DFT results

| Formula | System | Method | Remark | E_seg,FS (interstitial site in bulk NiSi2, solute on the TiN fracture surface, negative if favourable) [eV] |
|---|---|---|---|---|
| interstitial O at the coincidence heterointerface joining Si-terminated NiSi2(111) to N-terminated TiN(111) | A = 0.88 nm² per solute, coincidence lattice of 7:12 surface meshes, azimuthal rotation 10.9°, TiN strained by -2.8% and -2.8% | r²SCAN | not checked against measurements; an idealized interface, with no sites tried inside the TiN; the fracture surfaces are metastable; the conductor would break within itself first | 0.57 |